Simulation summary

compound	space group	method	result
rhombohedral FeSbSe₃	R3m, No. 160	r2SCAN+rVV10	net moment 0.00 μB/atom
ScRu2C2	Pbcm	r2SCAN	net moment 0.00 μB/atom
tetragonal Ga₅CoSc	P4/mmm, No. 123	r2SCAN	energy of formation -0.44 eV/atom
trigonal CrLiRb₂Br₆	P3̄m1, No. 164	r2SCAN+rVV10	volume 28.9 Å³/atom